First-principles data

## HgZnSe2 (I-42d), zinc-site indium, substitution level 1/8
BEEF-vdW results
remark: doubtful: it includes the strain energy of another functional's geometry
substitution energy: 0.6 eV

## RhAgTe4 (P2/m), Cd substituting for Ag, 1 in 4
optPBE-vdW results
density of states within about 0.4 eV of the Fermi level: 0.406 states/eV per atom

## Hf2FeCu (P4/mmm), (110) face, thickness t = 8.8 Å
HSE06 results
net moment: 0.1 μB per atom

## TiCoIr (Imma)
r²SCAN-L results
remark: doubtful: it includes the strain energy of another functional's geometry
energy of mixing from TiCo2 and TiIr2 in the Fd-3m structure: -80.14 meV/atom

## iodine monochloride (Cmcm), iodine-site bromine, substitution level 1/16
r²SCAN+D3(BJ) results
lattice constant a: 6.825 Å
lattice constant b: 4.889 Å
lattice constant c: 8.242 Å
mean distance from the doped site to its 2 nearest neighbours: 2.416 Å
change in volume per atom: -0.883 %

## V5Se2S2 (C2/m), (001) face, thickness t = 6.4 Å
PBEsol results
work function: 3.7 eV

## Pt6NiZn2 (Fmmm), neutral platinum vacancy (next to 1 Ni, 8 Pt and 3 Zn), 27-site supercell, all Δμ = 0 relative to the elemental phases
MACE-MPA-0 (machine-learned potential) results
defect formation energy: 1.2 eV

## RuRh3 (I4/mmm)
HSE06 results
calculated band gap: 0.0 eV

## Y3AsS2 (Immm), neutral sulfur vacancy, calculated in a cell of 30 atoms
r2SCAN results
density of states within about 0.4 eV of the Fermi level: 0.378 states/eV per atom

## TaRhCoZn (I-4m2)
r2SCAN results
lattice constant a: 4.018 Å
lattice constant c: 6.730 Å
density: 12.48 g/cm³
mean distance to the nearest neighbour: 2.620 Å
shortest distance between two atoms: 2.620 Å

## AsSBr (P21/m), arsenic-site zinc, substitution level 1/8
PET-OMat-S (machine-learned potential) results
remark: doubtful: it includes the strain energy of another functional's geometry
substitution energy: -0.6 eV

## MgPdGa (Pnma), (010) face, thickness t = 8.3 Å
r2SCAN results
work function: 4.2 eV

## TaNbMoAl9 (Fmm2), neutral aluminum vacancy (next to 8 Al, 2 Mo and 2 Ta), calculated in a cell of 36 atoms
PBEsol results
density of states within about 0.4 eV of the Fermi level: 0.214 states/eV per atom

## Fe4Ni5, (100) film, about 11 Å thick ({110} on the underlying cubic axes), with Ru for the outermost Fe
HSE06 results
net moment: 1.8 μB per atom

## UV2O6 (P-31m)
PBEsol+SOC results
net moment: 0.4 μB per atom

## Ti4Ru5Sn (P4/mmm), (110) face, thickness t = 8.7 Å
HISS results
remark: doubtful: it includes the strain energy of another functional's geometry
surface energy: 2.8 J/m²